Computed values

- BeSrSbH (P3m1): HSE06 (remark: doubtful: it includes the strain energy of another functional's geometry) formation energy -0.69 eV per atom
- ordered Cd0.6Hg0.4S0.8Se0.2 (R3m): SG4 formation energy -0.38 eV per atom
- AlRbBr6 (P1): r2SCAN formation energy -1.33 eV per atom
- IrRh2V (P4/mmm): OFR2 formation energy -0.44 eV per atom
- ordered Hf0.5Zr1.5Pt (P4mm): MS-B86bl formation energy -0.78 eV per atom
- AlIn2P2As (Cm): r2SCAN formation energy -0.48 eV per atom
- ordered Sr0.5Ba0.5O2 (C2/m): r2SCAN+D3(BJ)-ATM formation energy -2.13 eV per atom
- In2YKI5Cl (P1): HSE06 formation energy -1.35 eV per atom
- HfV3B8 (P6/mmm): r2SCAN+D3(BJ) formation energy -0.85 eV per atom
- Al2Sc6CO (Fm-3m): TM formation energy -1.10 eV per atom
- Al3Co2 (I4/mmm): r2SCAN formation energy -0.47 eV per atom
- SnGe3Si8 (P3m1): rSCAN (remark: doubtful: it includes the strain energy of another functional's geometry) formation energy 0.07 eV per atom